DFT results

Within DFT (r2SCAN), LaZn2HgSi (I4mm, #107) is found to have a formation energy of -0.45 eV per atom.
Within DFT-PBEsol, W2InGaO8 (Imm2, #44) (remark: without LO-TO splitting) is found to have a highest zone-center phonon frequency of 761 cm⁻¹.
La4TeSe3At4 (Cm, #8) was studied in DFT (LDA), where its hole mass (harmonic mean over directions) equals 0.526 m_e.
HfTiMo2N4 (P2/m, #10) was studied in rMS-RPBEl, where its density of states within about 0.2 eV of the Fermi level equals 0.309 states/eV per atom.
Within DFT-PBEsol, BeZn3S2Se2 (Pm, #6) is found to have a mean electron effective mass of 0.19 electron masses.
Rb2CdGeSe4 (I-42m, #121) (at the lattice parameters of K2CdGeSe4) was studied in DFT (r2SCAN), where its lowest optical phonon at the zone centre (negative if imaginary) equals 57.21 cm⁻¹, its mean electronic relative permittivity equals 5.152, its long-wavelength refractive index (mean over directions) equals 2.270 and its birefringence (extraordinary less ordinary index) equals 0.306.
YLuNbAsO8 (I-4m2) was studied in DFT (r2SCAN), where its static dielectric constant equals 11.2.
Within PBEsol+D3(BJ), Sn2TeS6 (P-31m) is found to have a volume of 21.7 Å³ per atom.
Within DD-r2SCANH, cubic LiRhO2 is found to have a calculated smallest direct gap of 3.323 eV.
Hf4AsC2S (P-6m2, #187) was studied in DFT (r2SCAN), where its resistivity at 300 K equals 25.5 μΩ cm.
Ta5NbRh2 (P-4m2, #115) was studied in PET-OMAD-S (machine-learned potential) (remark: without LO-TO splitting), where its highest zone-center phonon frequency equals 268 cm⁻¹.
Within DFT-PBEsol, B4PAsSb2 (Pmm2) (at 2 GPa) is found to have a lowest optical phonon at the zone centre (negative if imaginary) of 108.1 cm⁻¹.
HfTiVN3 (P3m1) (+1.6% biaxial strain in the (0001) plane) was studied in DFT-PBEsol, where its volume equals 9.9 Å³ per atom.
Within DFT (r2SCAN), La2AlGaO6 (R-3, #148) is found to have a highest zone-centre vibration of the computed cell of 745.7 cm⁻¹.
Ca4Sc2Ga4O13 (I-42m) was studied in DFT-PBEsol, where its shear modulus (Hill average) equals 22.86 GPa, its Young's modulus (Hill average) equals 63.00 GPa, its highest zone-centre vibration of the computed cell equals 712.2 cm⁻¹, its energy of mixing from Ca4Sc6O13 and Ca4Ga6O13 in the I-43m structure equals 4.922 meV/atom, its Poisson's ratio (Hill average) equals 0.378 and its longitudinal speed of sound in a polycrystal equals 5.986 km/s.
NaLi2PBr6 (R-3) was studied in PBEsol+D3(BJ), where its volume equals 23.9 Å³ per atom.